Within r2SCAN, Nb2NiS4 [Pnnm] is found to have a mean Bader charge (Ni) of 0.76 e, a mean Bader charge (Nb) of 1.55 e and a mean Bader charge (S) of -0.96 e.
Within r2SCAN, LaPb₂SbO₆ [R-3] is found to have a formation energy of -2.00 eV/atom.
MgAg4Ga3 [C2/m] was studied in r2SCAN, where its mean Bader charge (Mg) equals 1.55 e, its mean Bader charge (Ag) equals -0.34 e and its mean Bader charge (Ga) equals -0.06 e.
Within r2SCAN, CaYIr4 [F-43m] is found to have a formation energy of -0.71 eV/atom.
CeNi2Zn [P63/mmc] was studied in r2SCAN, where its nearest neighbours (Ni–Zn) equals 2.49 Å, its nearest neighbours (Ce–Ni) equals 2.86 Å and its nearest neighbours (Ce–Zn) equals 2.97 Å.
Ru₃ScC [Pm-3m] was studied in r2SCAN, where its mean Bader charge (Sc) equals 1.62 e, its mean Bader charge (Ru) equals -0.19 e and its mean Bader charge (C) equals -1.05 e.
Within r2SCAN, Al₂Co [I4/mmm] is found to have a states at the Fermi level per eV per atom of its element (Co 3d) of 0.43 and a states at the Fermi level per eV per atom of its element (Al 3p) of 0.049.
Within r2SCAN, Zn₂HgCs₃F₉ [P-3m1] is found to have an electron effective mass of 0.52 m_e.
In₂AuRh₂ [P4/mbm] was studied in r2SCAN, where its field gradient Vzz (Rh) equals -3.78 ×10²¹ V/m², its field gradient's asymmetry (Rh) equals 0.68, its field gradient Vzz (In) equals 13.7 ×10²¹ V/m², its field gradient's asymmetry (In) equals 0.64, its quadrupole coupling size (In) equals 255 MHz and its highest NQR line (In) equals 41.1 MHz.
AuY₂As [Cmcm] was studied in r2SCAN, where its elastic constant (C44) equals 42.4 GPa, its elastic constant (C55) equals 61.9 GPa and its elastic constant (C66) equals 7.1 GPa.
Within r2SCAN+U, CrZnBiO₅ [P2₁/c] is found to have a magnetisation of 0.11 T.
Y6Bi5Se [C2/m] was studied in r2SCAN+rVV10, where its mean Bader basin volume (Y) equals 17.3 Å³, its mean Bader basin volume (Bi) equals 43.9 Å³ and its mean Bader basin volume (Se) equals 35.7 Å³.
Within r2SCAN, CoFeVSi [F-43m] is found to have a hydrostatic bulk modulus of 242 GPa.
Within r2SCAN, Sc8RhAu2 [C2/m] is found to have a plasma frequency of 1.36 eV, a rms Fermi velocity of 2.00 ×10⁵ m/s, a resistivity times mean free path of 57.2 ×10⁻¹⁶ Ω m², a lowest plasma frequency of 1.29 eV, a highest plasma frequency of 1.47 eV and a resistivity times mean free path along best axis of 52.1 ×10⁻¹⁶ Ω m².
Zr₆BAs₂ [P-62m] was studied in r2SCAN, where its formation energy equals -0.89 eV/atom.
Within r2SCAN, Sc12Mn5C15 [P-62m] is found to have a nearest neighbours (C–C) of 1.33 Å, a nearest neighbours (Mn–C) of 1.76 Å and a nearest neighbours (Sc–C) of 2.18 Å.